Calculated properties

Within r2SCAN+rVV10, YbBrCl2 (C2/m) is found to have a hole density-of-states effective mass of 2.5 mₑ, a N_v at room temperature of 9.8e+19 per cm³ and an energy offset ΔE to the next same-spin valence band of 0.02 eV.
Within r2SCAN+rVV10, TcSO6F (P21/c) is found to have a hole density-of-states effective mass of 13 mₑ, a N_v at room temperature of 1.1e+21 per cm³ and an energy separation ΔE to the next valence band of 0.00 eV.
Within r2SCAN+rVV10, LaPoI (Pmmn) is found to have a hole density-of-states effective mass of 1.7 mₑ, a N_v at room temperature of 5.5e+19 per cm³ and an energy separation ΔE to the next valence band of 0.01 eV.
Sn(SO4)2·2H2O (P21/c) was studied in r2SCAN+rVV10, where its hole density-of-states effective mass equals 6.6 mₑ, its N_v at room temperature equals 4.3e+20 per cm³ and its energy separation ΔE to the next valence band equals 0.00 eV.
BiAuO2 (P21/m) was studied in r²SCAN, where its hole density-of-states effective mass equals 2.2 mₑ, its N_v at room temperature equals 8e+19 per cm³ and its energy separation ΔE to the next valence band equals 0.37 eV.
Within r2SCAN+rVV10, C6H6CoNO3P (P-1) is found to have a hole density-of-states effective mass of 12 mₑ, a N_v at room temperature of 1e+21 per cm³ and an energy offset ΔE to the next same-spin valence band of 0.16 eV.
Within r2SCAN+rVV10, CaMg2I6 (C2/m) is found to have a hole density-of-states effective mass of 1.6 mₑ, a N_v at room temperature of 5.3e+19 per cm³ and an energy separation ΔE to the next valence band of 0.01 eV.
C3H10I3NO3Pb (C2) was studied in r2SCAN+rVV10, where its hole density-of-states effective mass equals 2.7 mₑ, its N_v at room temperature equals 1.1e+20 per cm³ and its energy separation ΔE to the next valence band equals 0.03 eV.
Within r2SCAN+rVV10, AuPd2AgF8 (P-1) is found to have a hole density-of-states effective mass of 5.4 mₑ, a N_v at room temperature of 3.1e+20 per cm³ and an energy offset ΔE to the next same-spin valence band of 0.00 eV.
Within r2SCAN+rVV10, GdPSeS3 (P-1) is found to have a hole density-of-states effective mass of 1.9 mₑ, a N_v at room temperature of 6.4e+19 per cm³ and an energy offset ΔE to the next same-spin valence band of 0.15 eV.